First-principles data

When MoVS3Se [P3m1] is calculated with rVV10, the density of states within about 0.4 eV of the Fermi level is 0.248 states/eV per atom, the spin polarisation near the Fermi level is -33.68 % and the largest spin moment on one atom is 0.816 μB.
We ran r²SCAN on CuNi2GeO6 [R3] and found that its formation energy is -1.21 eV per atom.
We ran PET-OMAD-S (machine-learned potential) on the (100) surface of RbSiH3 [P21/m] (13.8 Å film) and found that its surface energy is 0.18 J/m².
When Ba2Sr2Cu intermetallic [P4/mmm] is calculated with PET-OMAD-S (machine-learned potential), the bulk modulus is 14 GPa.